First-principles data

Ti6RhCu (space group I4/mmm) was studied in PET-MAD-S 1.6 (machine-learned potential) (remark: without LO-TO splitting), where its maximum zone-center phonon frequency (no LO-TO splitting) equals 268 cm^-1.
Within PET-OMat-S (machine-learned potential), ZnAu4Hf (space group F-43m) (remark: without LO-TO splitting) is found to have a maximum zone-center phonon frequency (no LO-TO splitting) of 244 cm^-1.
InBiSe2Te (space group R-3m) was studied in PET-OMat-S+D3(BJ) (machine-learned potential) (remark: without LO-TO splitting), where its maximum zone-center phonon frequency (no LO-TO splitting) equals 181 cm^-1.
Within GGA-PBEsol, Pd2Co3 (space group P4/mmm) (remark: without LO-TO splitting) is found to have a maximum zone-center phonon frequency (no LO-TO splitting) of 266 cm^-1.